First-principles data

tetragonal Sc5GeTe4 (I4/m, tetragonal) by r²SCAN → ΔEf -1.28 eV/atom
trigonal bismuth selenide (Bi2Se3) (P31c, trigonal), +2% (10-10) biaxial strain by revM06 → calculated energy band gap 2.70 eV [expt.: unstrained Bi2Se3 (tetradymite type, R-3m): band gap 0.28 eV]
C7H4BrNSe (P21) by DD-r2SCANH → calculated energy band gap 4.37 eV
CuPN2 (I-42d) by PBEsol → volume 9.5 Å³ per atom
tetragonal Ru2Co11NiZn2 intermetallic (I4/mmm, tetragonal) by r²SCAN → D(E) averaged from about 0.4 eV below to about 0.4 eV above EF 0.854 states/eV per atom, spin polarisation in the vicinity of the Fermi level -49.46 %, maximum atom-resolved spin moment 1.899 μB
tetragonal IrPtNi2Al4 intermetallic (I4mm, tetragonal), +3% uniaxial strain parallel to [110] by HSE12s+SOC → calculated energy band gap 0.00 eV
melonite (NiTe2) by HSE12s (remark: doubtful: it includes the strain energy of another functional's geometry) → energy relative to the R-3m phase -21.30 meV/atom
tetragonal Cr3FeAl4 intermetallic (P4/mmm, tetragonal) by MACE-MPA-0 (machine-learned potential) (remark: not the ground state) → G_VRH 59.11 GPa, VRH-averaged elastic modulus E 149.7 GPa, second-order elastic constant C11 133.8 GPa, second-order elastic constant C12 83.16 GPa, second-order elastic constant C13 96.23 GPa, second-order elastic constant C33 149.6 GPa
NbMoCu2Al4 (C222) by MACE-MPA-0 (machine-learned potential) → G_VRH 53.85 GPa, VRH-averaged elastic modulus E 143.9 GPa, maximum phonon frequency at Γ (simulation cell) 377.9 cm^-1, energy per atom referenced to the P-4m2 atomic arrangement -2.574 meV/atom, Hill-averaged Poisson ratio 0.337, longitudinal sound velocity vl (polycrystalline) 6.064 km s⁻¹
orthorhombic CrPt intermetallic (Pmma, orthorhombic) by PBEsol (remark: not the ground state; doubtful; without LO-TO splitting) → highest phonon wavenumber at q = 0 (without LO–TO splitting) 268 cm^-1
rhombohedral CdSnO3, 25% unlike-species pairs, R-3 ordering by HSE06 → calculated energy band gap 2.79 eV [expt.: CdSnO3 (ilmenite, R-3): band gap 3.07 eV]
cubic NaNbO3 by TASK (remark: doubtful) → average electron effective mass 0.44 m_e
trigonal lead cadmium mercury selenide (Pb2CdHgSe4) (P3m1, trigonal) by r²SCAN → ΔEf -0.47 eV/atom
tetragonal magnesium telluride (MgTe) (P4_2/mnm, tetragonal), under uniaxial strain of +1% in the [100] direction, other dimensions fixed by HSE06 → onset of the high-absorption region (α ≥ 10/μm) 4.180 eV, optical reflectivity at a wavelength of 589 nm 15.64 %, index of refraction n for 589 nm light 2.308, extinction coefficient at 589 nm 0.000, index of refraction n for 193 nm light 2.163, extinction coefficient at 193 nm 2.130
monoclinic ruthenium indium oxide (RuInO4) (P2_1/c, monoclinic) by r²SCAN → D(E) averaged from about 0.4 eV below to about 0.4 eV above EF 0.216 states/eV per atom, spin polarisation in the vicinity of the Fermi level 49.87 %, maximum atom-resolved spin moment 1.944 μB
triclinic indium gold oxide (InAu3O6) (P-1, triclinic) by HSE06 → calculated Eg^dir 2.652 eV